gaseous Ba(OEt)2 was studied in PBE0-D3(BJ), where its Ba-O distance (centre to ligand) equals 2.253 Å, its intrinsic atomic orbital charge on the central Ba equals 1.95 e and its Bader charge on the central Ba equals 1.58 e.